Simulation summary

* intermetallic BaZn2 (space group #74): DFT (PBE) unit-cell parameter a 4.557 Å, unit-cell parameter b 7.764 Å, c-axis length 9.673 Å, mass density 5.203 g/cc, mean nearest-neighbor separation 2.884 Å, minimum nearest-neighbour distance 2.557 Å
* Heusler Co2MnSi, Ga(Co) center, 1 of 16 replaced: DFT (PBEsol) unit-cell parameter a 5.592 Å, mean distance between the dopant and its 8 nearest neighbours 2.489 Å, relative change in volume per atom 1.751 %